Calculated properties

When HCOOH* → CHOH* + O* on Ru(0001) already carrying 5.9 × 10¹⁴ Cl adatoms/cm² (1.02 nm² cell) is calculated with harmonic transition-state theory on r²SCAN+rVV10//rev-vdW-DF2 (remark: the same calculation in rev-vdW-DF2 missed its lab check on clean surfaces' barriers; any barrier to entering the layer is left out), the log10(sr) at 300 °C, with sr the reactive sticking coefficient without blocking by the layer is -5.2.
We ran r²SCAN on an O atom (neighbours Ga at 1.82 Å (which has 4 O), In at 2.11 Å (6 O), In at 2.30 Å (5 O); 3.31 Å from the defect) at an O vacancy holding one H (charge +1; as H on metal; the missing O was bonded to 4 In; nearest metals In at 2.0 Å, In at 2.0 Å, In at 2.3 Å, In at 3.6 Å and In at 3.6 Å) in amorphous In-Ga-Zn oxide (In:Ga:Zn = 5:1:3) (remark: such values missed their lab check; a learned potential made the glass) and found that its ¹⁷O quadrupolar coupling constant C_Q is 5.65 MHz and its electric field gradient asymmetry parameter is 0.62.
We ran rev-vdW-DF2 on the surface reaction acac(ads) → CH3C(O)CHC(CH2)O(ads) + H(ads) on Rh(100) (acac: acetylacetonate) (remark: this method missed its lab check) and found that its forward barrier Ea,fwd, referenced to the adsorbed reactant is 0.29 eV.
When a substitutional Li impurity at the Al site (LiAl) in AlInP2 (P-4m2, No. 115) is calculated with r²SCAN with HSE06 band edges + a polaron self-interaction correction (remark: may be too deep), the charge-state transition level (−/2−) referenced to the VBM is 0.66 eV and the charge-state transition level (−/2−) under the CBM is 1.61 eV.
We ran rev-vdW-DF2 on a bilayer of PtSSe (S-Pt-Se from the bottom) midway between AbC AbC and AbC BcA stacking (sites lettered from the bottom, anions in capitals) (remark: not checked against measurements; sensitive to the choice of valence shells) and found that its E_rel (reference: AbC AbC stacking) is 57.94 meV per unit cell and its van der Waals gap (distance between facing atomic planes) is 2.995 Å.
We ran a collision-limit estimate on CCSD(T)//PBE0-D3(BJ) on the gas-phase reaction AuMe3(NCMe) → AuMe3 + MeCN (NCMe: acetonitrile) (remark: not checked against measurements) and found that its log10 of an upper bound on the high-pressure rate constant in s⁻¹ at 200 °C is 8.7, its log10 of an upper bound on the high-pressure rate constant in s⁻¹ at 300 °C is 10.3 and its log10 of an upper bound on the high-pressure rate constant in s⁻¹ at 400 °C is 11.4.
When gaseous InFI (name: fluoroiodoindium) is calculated with binary-encounter-Bethe (BEB) theory on G0W0 levels//ωB97X-D3(BJ) (remark: not checked against measurements), the total electron-impact ionization cross section at 10 eV is 0.0995 Å², the total electron-impact ionization cross section at 12 eV is 0.988 Å², the total electron-impact ionization cross section at 15 eV is 2.63 Å², the total electron-impact ionization cross section at 20 eV is 5.00 Å², the total electron-impact ionization cross section at 30 eV is 7.90 Å² and the total electron-impact ionization cross section at 50 eV is 10.2 Å².
We ran LC-ωPBE-D3(BJ)/SMD//B3LYP-D4 on the aqueous cleavage of the Si-O bond of SiF3-OGa(OH)2(H2O) (a cluster model of a silicate of Ga) by H3PO4 (3 further explicit waters, etchant at 1 mol/L, associative path) (remark: this method missed its lab check; includes the metal's uptake of water; the metal may hold too few waters; forms with a further bridge, which can be much lower, were left out) and found that its Gibbs energy of the third reaction intermediate (adduct) minus the summed Gibbs energies of the individual reactants at 25 °C is -20.4 kJ mol⁻¹, its ΔG of adduct intermediate IM4 with respect to the separate reactants at 25 °C is -14.6 kJ mol⁻¹, its Gibbs energy at 25 °C of the fifth transition state, in which the silicon–oxygen bond breaks, measured from the separate reactants is 14.7 kJ mol⁻¹ and its G_rel of the product complex (25 °C, reference: infinitely separated reactants) is -7.5 kJ mol⁻¹.